Calculated properties

Crystal	Space group	System	Theory	Remark	Result
PtOF⁺ → PtF⁺ + O (gas phase)	-	-	ωB97M-V//ωB97X-D3(BJ)	not checked against measurements; a ground state's spin is unsure	dissociation energy at 0 K 2.96 eV
CH2C(O)O* → CHC(O)O* + H* on Mo(321)	-	-	harmonic transition-state theory on optB88-vdW//rev-vdW-DF2	the same calculation in rev-vdW-DF2 missed its lab check on barriers	log10 of the forward rate constant in s⁻¹ (200 °C) 7.9; log10 of the forward rate constant in s⁻¹ (300 °C) 8.8; log10 of the forward rate constant in s⁻¹ (400 °C) 9.5; log10 of the backward rate constant in s⁻¹ (300 °C, per site at unit coverages) 4.0
elementary step Al(CH3CH(CH2)CH3)3* + TiBr4* → Al(CH3CH(CH2)CH3)3Br* + TiBr3* on γ-TiAl(110) with Al termination	-	-	RPBE//rev-vdW-DF2	this method puts whole depositions too far uphill; may include the slab's own magnetism	reaction energy (each species adsorbed separately) -0.29 eV
low-density amorphous InGaZnO4 (5.24 g/cm³)	-	Ga atom (neighbours O at 1.80, 1.83, 1.87 and 1.87 Å; nearest metal Zn at 2.84 Å), quenched sample no. 3, free of defects	LAK ΔSCF on r2SCAN geometries	not checked against measurements; a learned potential made the glass	core-level Ga 2p binding-energy shift (relative to its element's mean in the defect-free film) -0.14 eV
gaseous LaI3	-	-	PBE0-D3(BJ)	-	La-I distance (centre to ligand) 2.948 Å; intrinsic atomic orbital charge on the central La 0.96 e; Bader charge on the central La 1.92 e
pristine (100) surface of TiN	-	HfCl4 adsorbed on a full inhibitor layer of bis(dimethylamino)dimethylsilane (bound by SiMe2(NMe2)2 → SiC4H12N* + C2H6N*; 1.1 per nm²), less one molecule per cell,, 1.78 nm² supercell, gas pressure 10 Pa	transition-state theory on r2SCAN+rVV10	not checked against measurements; with estimated vibrations	log10 of the equilibrium fractional coverage by the intact molecule, ignoring reactions (250 °C) 0.0
InN(0001)-2x2 (N adatoms, otherwise H-covered)	-	reaction NH2* + H* → NH3(g) (recombinative desorption) at an adatom and the nearest rest atom (N-H and In-NH2), periodic surface cell, 1.30 nm²	transition-state theory on RPBE//r2SCAN+rVV10	r2SCAN+rVV10 missed its lab check on barriers; the products lie above the transition state	log10 of the rate constant of crossing the barrier in s⁻¹ (400 °C) 1.4; log10 of the rate constant of crossing the barrier in s⁻¹ (550 °C) 3.5; log10 of the rate constant of crossing the barrier in s⁻¹ (700 °C) 5.0
pristine β-Si3N4(0001)	-	surface Si atom (bonded to 3 N, and to P of the adsorbate; 0.1 Å below the adsorbate-free surface's top heavy atom) beside reacted PH3 (split into PH2 (on Si) and H (on N)), θ = 0.67 nm⁻²	PBEsol ΔSCF on r2SCAN+rVV10 geometries	its lab check passed, but had no case like this; the surface is metastable, as it has a lower form; other products may be lower	core-level Si 2p3/2 binding energy (from the vacuum level of the adsorbate-free surface, calibrated to one measured line) 106.02 eV; core-level Si 2p3/2 binding-energy shift (relative to the substrate's own line) -0.71 eV
interstitial H in amorphous In-Ga oxide (In:Ga = 1:5)	-	180-atom sample no. 2, Fermi level at the conduction band minimum, against ½H2	r²SCAN	a learned potential made the glass; the activation energy is too high, to judge by measurements	lowest formation energy plus long-range migration barrier (charge +1) 0.65 eV
C-type scandium oxide	-	migration of the Cu interstitial, path: the lowest for long-range travel, charge +1	GGA-PBEsol	a rival form or path lies close; not checked against measurements	migration volume (positive if pressure raises the barrier) 0.5 Å³; slope of the migration barrier with tensile biaxial strain in the (001) plane (minimum over orientations) -28 meV/%; slope of the migration barrier with tensile biaxial strain in the (001) plane (maximum over orientations) 16 meV/%; slope of the migration barrier with tensile strain under uniaxial stress along [110] (minimum over orientations) -44 meV/%; slope of the migration barrier with tensile strain under uniaxial stress along [110] (maximum over orientations) 44 meV/%
S at the Σ5 (210)[001] symmetric tilt grain boundary in fcc Ag	-	substituting for Ag 2.5 Å from the boundary plane, one solute atom per 0.75 nm²	r²SCAN	this method missed its lab check	segregation energy from a substitutional site in bulk Ag (negative if bound) -0.42 eV
polar Pca2₁ ZrO2 with cation-site La and anion-site F fractions of 12.5% and 6.25% respectively	-	at zero stress, single quasirandom Zr28La4O60F4 supercell without domain walls, tensor axes: 1 long axis, 3 along P (P = 0 in fluorite)	LDA	not checked against measurements	piezoelectric constant d33 -2.9 pm/V; piezoelectric constant d31 -1.0 pm/V; piezoelectric constant d32 -2.0 pm/V; piezoelectric constant d15 -1.1 pm/V; piezoelectric constant d24 8.7 pm/V; piezoelectric constant d33,f of a clamped film (along c) -3.99 pm/V
HfO2	Pca21	N on O's site next to interstitial H, in its lowest form at each charge	HSE06	not checked against measurements	change in formation energy at a hydrostatic volume change of -1.5% (charge 0) 53 meV; change in formation energy at a hydrostatic volume change of +1.5% (charge 0) -50 meV; change in formation energy at -2% biaxial strain in the (001) plane (charge 0) 112 meV; change in formation energy at +2% biaxial strain in the (001) plane (charge 0) -83 meV; change in formation energy at -1% strain under uniaxial stress along [100] (charge 0) 18 meV; change in formation energy at +1% strain under uniaxial stress along [100] (charge 0) -14 meV
gas-phase addition of SiH4 to MoO2F2 to form Mo(SiH3O)(OH)F2	-	-	ωB97X-D3(BJ)	-	Hirshfeld charge on the Mo in the product 0.94 e; Hirshfeld charge on the Si in the product 0.39 e
Ge-doped 4H-SiC (P6₃mc, 3.0×10²¹ cm⁻³, 6.25% of Si sites substituted)	-	dopants: neutral and periodic, site: hexagonal, neighbors: 4 C, lattice: undoped r2SCAN, site symmetry: 3m, SOC: off	TASK on r2SCAN geometries	not checked against measurements; another form is close in energy, and other methods may prefer it	shift on doping of the lowest level into which the conduction band edge splits 0.006 eV; spectral weight of the lowest level into which the conduction band edge splits 29 %; shift on doping of the second-lowest level into which the conduction band edge splits 0.068 eV; spectral weight of the second-lowest level into which the conduction band edge splits 61 %; shift on doping of the third-lowest level into which the conduction band edge splits 0.307 eV; spectral weight of the third-lowest level into which the conduction band edge splits 8 %
reaction of adsorbed cyclo[C(CH2CH3)(O)CHCCHCH] with adsorbed O to adsorbed cyclo[C(CH2CH3)(O)CCCHCH] and OH on Rh(211)	-	-	optB88-vdW//rev-vdW-DF2	the same calculation in rev-vdW-DF2 missed its lab check	activation barrier from the separately adsorbed reactants 1.01 eV